Simulation summary

1. product complex of the gas-phase protolysis Ir(Me-amd)(CO)2 + HCl → IrCl(CO)2 + HMe-amd, singlet; HMe-amd: N,N'-dimethylacetamidine, Me-amd: N,N'-dimethylacetamidinate: PBE0-D3(BJ)//ωB97X-D3(BJ) (remark: not checked against measurements) H_rel (298 K, separated reactants as zero) -129.7 kJ/mol
2. product complex of the gas-phase protolysis Ru(dmpd)2 + CH3OH → Ru(CH3O)(dmpd) + Hdmpd, singlet; Hdmpd: 2,4-dimethyl-1,3-pentadiene, dmpd: 2,4-dimethylpentadienyl: PW6B95-D3(BJ)//ωB97X-D3(BJ) (remark: not checked against measurements) H_rel (298 K, separated reactants as zero) 45.4 kJ/mol
3. reactant complex of the gas-phase ligand exchange SnCl2 + SiH3N(CH3)2 → Sn(N(CH3)2)Cl + SiH3Cl, in the singlet electronic state: r2SCAN-D4//ωB97X-D3(BJ) (remark: not checked against measurements) H_rel (298 K, separated reactants as zero) -83.7 kJ/mol
4. product complex for the gas-phase ligand-exchange reaction WO(CH3)3Cl + Al(CH3)3 → WO(CH3)4 + Al(CH3)2Cl, in the singlet electronic state: PBE0-D3(BJ)//ωB97X-D3(BJ) (ωB97X-V for some structures) (remark: not checked against measurements) H_rel (298 K, separated reactants as zero) -128.7 kJ/mol
5. the product complex of the gas-phase abstraction CrO2Cl2 + SiH3 → CrO2Cl + SiH3Cl, doublet: r2SCAN-D4//ωB97X-D3(BJ) (remark: not checked against measurements) H_rel (298 K, separated reactants as zero) -185.1 kJ/mol
6. reactant complex of the gas-phase ligand exchange Mo(N(CH3)2)4 + SiH2I2 → Mo(N(CH3)2)3I + SiH2IN(CH3)2, in the singlet electronic state: PBE0-D3(BJ)//ωB97X-D3(BJ) (ωB97X-V for some structures) (remark: not checked against measurements) H_rel (298 K, separated reactants as zero) -42.5 kJ/mol
7. encounter complex in the gas-phase protolytic reaction of Pt(OH)F5 with H2O yielding Pt(OH)2F4 and HF, triplet state: PBE0-D3(BJ)//ωB97X-D3(BJ) (remark: not checked against measurements; strong spin-orbit coupling is left out) H_rel (298 K, separated reactants as zero) -43.2 kJ/mol
8. reactant complex (RC) of WOF4 + CH3C(O)OH → WO(CH3C(O)O)F3 + HF, a gas-phase protolysis, in the singlet electronic state: PBE0-D3(BJ)//ωB97X-D3(BJ) (remark: not checked against measurements) H_rel (298 K, separated reactants as zero) -91.4 kJ/mol
9. product complex for the gas-phase ligand-exchange reaction NbF5 + Ga(CH3)3 → Nb(CH3)F4 + Ga(CH3)2F, in the singlet electronic state: ωB97M-V//ωB97X-D3(BJ) (remark: not checked against measurements) H_rel (298 K, separated reactants as zero) -95.1 kJ/mol
10. post-reaction complex of the gas-phase protolysis RhCl2I + HI → RhClI2 + HCl, triplet state: PW6B95-D3(BJ)//ωB97X-D3(BJ) (remark: not checked against measurements) H_rel (298 K, separated reactants as zero) -78.4 kJ/mol
11. reactant complex of the gas-phase protolysis Co(Me-amd)2 + N2H4 → Co(Me-amd)(NH2NH) + HMe-amd, quartet; HMe-amd: N,N'-dimethylacetamidine, Me-amd: N,N'-dimethylacetamidinate: PBE0-D3(BJ)//ωB97X-D3(BJ) (remark: not checked against measurements) H_rel (298 K, separated reactants as zero) -53.9 kJ/mol
12. intermediate in the gas-phase ligand metathesis MoOCl3 + Al(C2H5)3 → MoO(C2H5)Cl2 + Al(C2H5)2Cl, doublet, with both the old and the new bonds, off the path: PBE0-D3(BJ)//ωB97X-D3(BJ) (remark: not checked against measurements) H_rel (298 K, separated reactants as zero) -115.6 kJ/mol